Simulation summary

LAK on r²SCAN geometries run on amorphous phase of In-Ga-Zn-O with 3:2:1 cation stoichiometry, O atom (bonded to 3 In and 1 Ga; 2.90 Å from the defect) at interstitial H (charge -1; as H on metal; nearest metals In at 1.8 Å, Ga at 1.9 Å, Ga at 2.3 Å, In at 2.6 Å and Ga at 3.7 Å) (remark: such values missed their lab check; a learned potential made the glass; usually not the lowest form at this charge; includes a lasting rearrangement of the glass) finished: ¹⁷O quadrupolar coupling constant C_Q = 3.15 MHz
LDA run on polar orthorhombic (Pca21) Hf0.25Zr0.75O2 with Si on 6.25% of the cation sites, stress-free, one quasi-random Zr23Hf7Si2O64 cell, single domain, axis 1 the long one and 3 along the polarization as counted from fluorite (remark: not checked against measurements; a more distorted form of the stress-free polar phase is lower) finished: elastic stiffness constant C11 = 342 GPa, elastic stiffness constant C22 = 380 GPa, elastic stiffness constant C33 = 381 GPa, elastic stiffness constant C23 = 139 GPa, elastic stiffness constant C13 = 117 GPa, elastic stiffness constant C12 = 142 GPa
r²SCAN+rVV10 run on hydroxylated w-ZnO(10-10) (3.0 terminal OH, 3.0 bridging OH and 3.0 H2O per nm²), reaction O-H* + SiH3(NiPr2) → O-SiH3* + HNiPr2 (first ligand exchange), 1.34 nm² cell (remark: the saddle covers only a later part of the step; the saddle may be that of another motion) finished: zero-point correction to the activation barrier from an intermediate = -0.09 eV, ZPE correction to the apparent activation barrier, measured from the separated reactants = 0.08 eV
PBEsol on r²SCAN geometries run on AlIr [Pm-3m, #221], vacancy-mediated niobium diffusion, on Ir's site, paired with a vacancy of Ir (remark: not checked against measurements) finished: E_b(solute–vacancy), with E_b > 0 for attraction = -0.06 eV
PBEsol ΔSCF on r²SCAN+rVV10 geometries run on chlorinated α-phase Al2O3(0001) bearing 5.1 terminal chlorine (Cl) and 5.1 bridging OH groups per nm², C atom (in C9H21O3Ti; bonded to 3 H and C; one of 6 alike) of the adsorbed product of the step O-H* + Ti(OiPr)4 → O-Ti(OiPr)3* + iPrOH, coverage 0.73 per nm² (remark: its lab check passed, but had no case like this; the product may have lower forms) finished: C 1s binding energy (referenced to the vacuum level of the adsorbate-free surface, calibrated to one measured line) = 291.10 eV
rev-vdW-DF2 on r²SCAN+rVV10 geometries run on InGaZnO4 in the amorphous state, reaction Ga-O + NH3 → Ga-NH2 + H-O of one molecule with one Ga-O bond, at one 1.84 Å bond picked as typical, with the attacked Ga bonded to 4 O, and the leaving O to 2 Ga and 1 Zn at angles of 118° and 122° to the bond (remark: the same calculation in r2SCAN+rVV10 missed its lab check on reaction energies; a learned potential made the glass; other bonds change too; the search is unsure in glasses with a metal; the attacked bond doesn't fully break) finished: overall reaction energy from the free gas molecule and guest-free glass to the product (negative if downhill) = 2.21 eV
ωB97M-V/SMD//B3LYP-D4 run on aqueous-phase reaction between HF and TiF3(OSi(OH)3) producing Si(OH)4 and TiF4, undissociated molecules at 1 mol/L in pure water, no explicit solvent (remark: checked against only a few measurements; the continuum hydrates HF too weakly) finished: Gibbs free energy change for the reaction at 25 °C = -27.1 kJ mol⁻¹, ΔE_rxn (electronic) = -17.3 kJ mol⁻¹
PBEsol on HSE06 geometries run on β-gallia [C2/m, #12], iron-indium pair (FeGa–InGa), charge 0, spin 5/2, on the Ga site with 6 O at a mean 2.00 Å and the Ga site with 6 O at a mean 2.00 Å, about C1 symmetry, nucleus: In with 6 O at 2.08 to 2.19 Å, part of the defect, 3.1 Å from the atom with the most spin (remark: the isotropic part lacks core polarization) finished: A_iso(¹¹⁵In) = 13.2 MHz, ¹¹⁵In anisotropic HF coupling A_aniso (A∥ = A_iso + 2A_aniso) = 0.73 MHz
r²SCAN+rVV10 run on GeSe2 in the amorphous state, one H2O molecule, at one cell's lowest site, centred 3.13 Å from the nearest atom of the undisturbed glass, closest contact H to Se 2.61 Å (remark: not checked against measurements; a learned potential made the glass) finished: dissolution energy (referenced to the free gas, negative if favorable) = -0.54 eV, ZPE term in the dissolution energy = 0.05 eV
PBEsol ΔSCF on HSE06 geometries run on Hf0.5Zr0.5O2/SiO2 gate stack on Si(001), O atom (bonded to 1 Si at 1.63 Å and 1 Zr at 1.94 Å with an angle of 130°; 3.1 Å from the defect's centre; 2.2 Å into the amorphous SiO2 from the SiO2/Hf0.5Zr0.5O2 interface nearest the channel's lower face) at interstitial H (charge -1; 2.5 Å into the amorphous SiO2 from the SiO2/Hf0.5Zr0.5O2 interface nearest the channel's lower face) in a stack (remark: atoms' shifts narrowly missed their lab check; one small model of the interface; atoms move off their sites; a final state kept from drawing electrons into an empty level) finished: O 1s core-level shift (CLS) referenced to the mean binding energy within the a-SiO2 on the channel's upper side in the absence of the defect = -1.38 eV, ΔE_IS(O 1s) relative to the mean line in defect-free amorphous SiO2 on the channel's upper face = -0.57 eV, screening contribution to the O 1s CLS vs. the mean line in defect-free amorphous SiO2 on the upper face of the channel = -0.81 eV
TASK run on In on Hf's site near the interface of amorphous HfO2 on amorphous In3GaZn2O8, 1.2 Å into the amorphous HfO2 from interface 2, at a site bonded to 6 O (remark: one site in one model; involves a charge at which the stack's own anions bond to each other; the same calculation in HSE06 missed its lab check) finished: U_eff (q = 0) = -0.29 eV
LAK on r²SCAN geometries run on cubic BN (F-43m) with S at 3.12% of the N positions and a dopant density of 2.7 × 10²¹ /cm³, periodic array of neutral dopants, at the undoped r2SCAN lattice, no spin-orbit coupling (remark: not checked against measurements) finished: VBM shift upon doping, with host-core alignment = 0.017 eV, Bloch spectral weight of the VB edge = 98 %, atom-projected weight of S at the valence band edge E_V = 4.0 %, ΔE_CBM (doped minus undoped, host cores aligned) = -0.286 eV, spectral weight retained by the conduction band edge = 98 %, CBM weight on S = 8.1 %
r²SCAN ΔSCF on r²SCAN+rVV10 geometries run on β-Si3N4(10-10) with 4.5 NH2 and 4.5 NH per nm², O atom (in CHO2; bonded to C; accepting an H bond from N) of the adsorbed product of the step NH2* + HCOOH → O2CH* + NH3, coverage 0.76 per nm² (remark: its lab check passed, but had no case like this; the product may have lower forms; less sure, as electrons probably drifted into a level that the hole pulls down) finished: O 1s binding energy (referenced to the vacuum level of the adsorbate-free surface, calibrated to one measured line) = 536.60 eV
rev-vdW-DF2 run on Rh(acac)(cod) adsorbed on Rh(211) precovered with 7.9 O per nm², 1.78 nm² cell, acac: acetylacetonate, cod: 1,5-cyclooctadiene (remark: this method missed its lab check on clean surfaces; the surface itself rearranges; the clean surface was searched harder than the layer; it binds differently on the clean surface) finished: change in E_ads with respect to the pristine surface (positive = less strongly bound) = 1.86 eV
r²SCAN+rVV10 run on SiO2 (amorphous, densified), reaction Si-O + H2 → Si-H + H-O of one molecule with one Si-O bond, at one 1.61 Å bond picked as typical, with the attacked Si bonded to 4 O, and the leaving O to 2 Si at an angle of 142° to the bond (remark: not checked against measurements; the glass is a bond-switching model) finished: E(pre-reaction complex) − E(empty glass) − E(free molecule) = 0.04 eV
rev-vdW-DF2 run on reaction Ir(acac)3* → Ir(acac)2* + acac* on Ir(211) predosed with 5.5 NH per nm², 1.82 nm² cell, acac: acetylacetonate (remark: this method missed its lab check on clean surfaces' barriers; the layer rearranges into a higher form than its reference, and a lower one may exist; the search may have missed a lower arrangement of the layer; DFT didn't follow the whole path; the clean surface's value is doubtful; it binds differently on the clean surface) finished: transition-state energy relative to that on the clean surface, both referenced to the gas phase = 2.68 eV